First-principles data

According to PET-OMat-S (machine-learned potential), intermetallic AlZr (space group P-3m1) has a volume of 20.4 Å³ per atom.